Simulation summary

Calculations on F at the asymmetric 52.2° grain boundary (3 -4 0)/(2 -11 10) (Σ75) in fcc Cu (lowest arrangement found, 2.09 solute atoms per nm²) with DFT (r2SCAN) (remark: not checked against measurements) yield a segregation energy from its most stable site in bulk Cu (negative if bound) (mean per solute atom) of -1.36 eV.